Simulation summary

crystal, symmetry, system, functional, density of states N(E) averaged over approximately E_F ± 0.4 eV [states/eV per atom]
WPt6In, "P4/mmm, #123", "Ga on the In site, 1-in-4 replacement", PBEsol, 0.645